Formula; System; Functional; Remark; Result
Mn at the coincidence interface of Rh(111) with β-Si3N4(0001); one solute atom per 1.56 nm², matched at 25:3 surface cells, rotated by 30°, Si3N4 strained by 2% and 2%; r2SCAN meta-GGA; "this method missed its lab check; an idealized interface, with no sites tried inside the Si3N4; the host has moments that may be an artifact"; "Rice-Wang change in the work of separation per solute atom (negative if embrittling) (solute on the Rh fracture surface) 0.14 eV; change in the work of separation per area (solute on the Rh fracture surface) 0.01 J/m²"
Pca2₁ Hf0.5Zr0.5O2 with 18.8% Fe on cation sites, compensated by vacancies on 4.69% of O sites; zero pressure, one Hf13Zr13Fe6O61 SQS; r2SCAN+rVV10; an electronic state is unsure; "density 7.598 g/cm³; effective polar phonon frequency 297 cm-1"
a-InGaZnO4; "In atom (neighbours O at 2.08, 2.10, 2.13, 2.15 and 2.16 Å; nearest metal Zn at 2.94 Å; 4.05 Å from the defect) at interstitial H (charge 0; as H on metal; nearest metals Zn at 1.6 Å, In at 2.0 Å, Zn at 2.5 Å, Zn at 2.7 Å and Ga at 3.0 Å)"; HSE06 on r2SCAN geometries; "a learned potential made the glass; the structure isn't a minimum in HSE06; this form is never the stable one in HSE06"; "net s spin on the atom (in its PAW sphere) -0.001 electrons; net p spin on the atom (in its PAW sphere) 0.000 electrons; net d spin on the atom (in its PAW sphere) 0.000 electrons"
p(2×2)-O/Ir(111) (0.25 ML, fcc hollow); "surface Ir atom (bonded to 9 Ir, and to N of the adsorbate; 1.2 Å below the adsorbate-free surface's top heavy atom) beside intact adsorbed NH2, θ = 0.98 nm⁻²"; r2SCAN on r2SCAN+rVV10 geometries; -; "Bader charge of Ir (ground state) 0.14 e; Bader charge of Ir (with the core hole, counting its charge) -0.02 e"